{"compound": "CsZrI₃", "space_group": "P6₃/mmc", "method": "r²SCAN+rVV10", "ΔH_f [eV/atom]": -1.3}
{"compound": "DyGeBO5", "space_group": "P31", "method": "GGA-PBEsol", "ΔH_f [eV/atom]": -2.6}